With r2SCAN+rVV10, we obtain for 1T-PdSe2 (space group P-3m1) a magnetic moment per atom of 0.00 μB per atom.
Calculations on BeWB (space group #194) with r2SCAN meta-GGA yield a magnetic moment per atom of 0.00 μB per atom.
With an independent-particle absorption spectrum (r2SCAN, shifted to HSE06's gap), we obtain for Li₂BAsO₄ (space group #9) (gap: HSE06, wavelength: 589, thickness: 500) an Abbe's number of 39.8.
Calculations on Sn₂SeI₂ (space group #164) with r2SCAN+rVV10 yield a formation enthalpy of -0.48 eV/atom.
Calculations on CsTaOF4 (space group C2/m) with r2SCAN meta-GGA yield a volumetric mass density of 5.46 g/cm^3 and an energy of cohesion of 5.54 eV/atom.
Calculations on SmLi (space group #221) with r2SCAN meta-GGA (remark: 4f moments left out) yield a site magnetic moment (max.) of 0.17 Bohr magnetons, a spontaneous magnetization of 0.09 T, a Fermi-level spin polarization magnitude of 13 % and a lowest energy among non-FM spin configurations, referenced to FM of 8 meV per magnetic atom.
With r2SCAN meta-GGA, we obtain for Tl₃Ca (space group #221) a hyperbolic window width ΔE of 0.00 eV, a metric chroma (C*) of 3, a L* colour parameter of 94, a CIELAB a* of 0.00, a b* (yellowness/blueness) of 3 and a minimum principal-axis plasma energy ħω_p,min of 7.33 eV.
Calculations on Ga₂CaGe₂ (space group #164) with r2SCAN meta-GGA yield a volumetric mass density of 4.98 g/cm^3, an E_compound − E_competing phases of 35 meV/atom, an energy of cohesion of 3.48 eV/atom and a total DOS at the Fermi energy of 0.14 per eV per atom.
Calculations on SnHfS₃ (space group #62) with r2SCAN+rVV10 yield a heavier-carrier mean m* of 0.75 mₑ.
Calculations on VCd₂BiO₆ (space group #36) with r2SCAN, of the electrons alone, at long wavelengths yield a refractive index n of 2.164 and a linear birefringence of 0.149.
With HSE06 hybrid DFT, we obtain for RbH2PO4 (space group P1) a formation enthalpy of -1.88 eV/atom. In the lab, RbH2PO4 (I-42d) shows a formation enthalpy of -1569.7 kJ/mol (298 K).
With r2SCAN+rVV10, we obtain for Zr₃Lu₇Sb₇ (space group #129) a spin polarization of the current (negative for minority spin) of 0.0 %, a vF (rms) of 3.51 10⁵ m/s, a lowest Drude plasma frequency in any crystal direction of 0.52 eV, a bulk resistivity times mean free path, ρ0λ of 33.9 10⁻¹⁶ Ω m², a best-axis resistivity scaling figure of merit ρ0 × λ of 23.1 10⁻¹⁶ Ω m² and a ρ0λ along the worst transport axis of 540.6 10⁻¹⁶ Ω m².
With r2SCAN+rVV10, we obtain for FeTlSe₂ (space group #43) a formation enthalpy of -0.39 eV/atom.
Calculations on Na3Tl2 (space group R-3m) with r2SCAN meta-GGA yield a formation enthalpy of -0.15 eV/atom.
With vdW-DF-cx, we obtain for SnGeO₃ (space group #148) a volumetric mass density of 5.38 g/cm^3.
With r2SCAN meta-GGA, we obtain for ZnNb₅Zr₂ (space group #123) a magnetic moment per atom of 0.00 μB per atom.
Calculations on Pb₂CaCl₆ (space group #189) with vdW-DF-cx yield a volumetric mass density of 5.22 g/cm^3 and an E_compound − E_competing phases of 12 meV/atom.
With r2SCAN+rVV10, we obtain for Al₂Ga₃SbAs₄ (space group #8) a magnetic moment per atom of 0.00 μB per atom.
Calculations on Li₂Te (space group #216) with an optimally tuned hybrid (PBE-based) yield a tuned short-range Hartree–Fock exchange fraction of 38.5 % and a position variance ⟨r²⟩ − ⟨r⟩² of the tuning Wannier function of 2.96 Å².
Calculations on Sc3AlCl3 (space group Pm-3m) with r2SCAN+rVV10 yield a magnetic moment per atom of 0.00 μB per atom.
Calculations on Li4H3 (space group P-3m1) with rev-vdW-DF2 yield an ionisation energy of a free-standing layer of 4.29 eV, a vacuum-level shift from one side of a freestanding layer to the other of 0.00 eV, a calculated band gap increase from bulk to freestanding monolayer of 0.00 eV, an areal magnetization of an isolated monolayer of 0 μB per nm² and a layer exfoliation energy of 116.2 meV/Å².
Calculations on PbPtCa₂ (space group #123) with DFT-LDA yield a volumetric mass density of 8.56 g/cm^3 and a total DOS at the Fermi energy of 0.35 per eV per atom.
With r2SCAN+rVV10, we obtain for InZn₂AgTe₄ (space group #121) a volumetric mass density of 5.85 g/cm^3, an E_compound − E_competing phases of 10 meV/atom and an energy of cohesion of 2.82 eV/atom.
Calculations on RbIO₃ (space group #160) with r2SCAN meta-GGA yield an electronic part of the relative permittivity (εel) of 3.49.